reaction Ir(hfac)(CO)2* → Ir(CO)2* + hfac* on Ir(111) precovered with 5.6 NH per nm², 1.61 nm² cell, hfac: hexafluoroacetylacetonate | rev-vdW-DF2 (remark: this method missed its lab check on clean surfaces' barriers; the layer has a lower arrangement that the search missed; the barrier may be too high, as the path starts above the reactants' lowest state; counts from the reactant's rearranged layer; the top may be too high, as its layer is in a higher form than the reactant's; the search may have missed a lower arrangement of the layer) | transition-state energy relative to the gas-phase reactant -1.11 eV
a single Ti adatom on Rh(110) | DFT-PBEsol (remark: the same calculation in r2SCAN+rVV10 missed its lab check on metal adatoms; the adatom is metastable, as it's lower once it enters or rearranges the surface) | adatom binding energy relative to the free atom (negative = bound) -7.430 eV
C (space group Fd-3m), In on C's site, charge +1, spin 1, about C3v symmetry | r2SCAN on HSE06 geometries (remark: such values missed their lab check; not corrected for spin contamination) | spin-spin contribution to the zero-field splitting D 1572 MHz | unsigned ZFS E value (electron spin dipolar term only) 0.00 MHz
oxygen interstitial defect in amorphous In-Ga-Zn oxide of metal composition In:Ga:Zn = 1:2:1, where the defect of charge 0 is a peroxide species, first O coordinated to Ga at 1.87 Å and Zn at 2.22 Å, second to Zn at 1.96 Å and In at 2.15 Å | HISS (remark: a learned potential made the glass; not checked against measurements, and a related check on crystals missed; one site in one model; includes a lasting rearrangement of the glass) | (0/−2) charge transition level below the CBM 1.61 eV